Simulation summary

crystal; space group; system; functional; remark; result
LaRhPdGe2; I-4m2; (001) surface; the study of adsorption in HSE06+D4 (starting from r2SCAN's structures); -; CO adsorption energy (HSE06+D4) -1.218 eV
Li2ZnSnSe4; Pc; -; DD-r2SCANH with spin-orbit coupling; -; excess of the smallest direct bandgap over the fundamental bandgap at the DD-r2SCANH level 0.00 eV
Hf2TlC MAX phase; -; -; DFT-r2SCAN; -; ΔH_f -0.7 eV/atom
Zn3BeTe4; P-43m; neutral Te vacancy, Te-rich; r2SCAN+rVV10; -; defect formation energy 3.4 eV
Tl2Pt2O7; Fd-3m; -; r2SCAN+rVV10; -; volume 12 Å³ per atom
YAl2N3; Cmc21; Mg interstitial (Mg_i); a hydrogen-like model (on r2SCAN's band mass); a hydrogen-like estimate; "donor ionization energy 0.05 eV; ionisation energy of the defect's deepest level with respect to the closer band edge 0.21 eV"
Tm2PdGe; P21/m; (100) face; RPBE; -; RPBE adsorption energy of CO -1.06 eV
TiNb3O6; R-3; -; DFT-r2SCAN; no self-trapped carrier was found; "self-trapping energy E_ST for electrons 0.00 eV; electron self-trapping energy at a metal or metalloid site 0.00 eV"
ErFe5Al7; Imm2; -; DFT-r2SCAN; -; bulk modulus B_0 123 GPa
Sn5Te6; R-3m; -; vdW-DF-cx; -; net magnetic moment μ 0.0 μ_B/atom
TlCu4Se3; P4/mmm; (102) face; DFT-PBEsol; -; specific surface energy 0.3 J/m2
BeAl2GeN4; I-42m; (111) face; DFT-r2SCAN; may be polar; specific surface energy 3.0 J/m2